Crystal	Symmetry	System	Functional	Result
MgGa2	I4/mmm	(110) surface, 8.6 Å film	r2SCAN+SOC	density of states within about 0.2 eV of the Fermi level 0.377 states/eV per atom
HfNi₂Si₂	I4/mmm	Cu atom occupying a Si lattice site (Cu_Si), 1 of 10 replaced	r2SCAN-L	density of states within about 0.4 eV of the Fermi level 0.604 states/eV per atom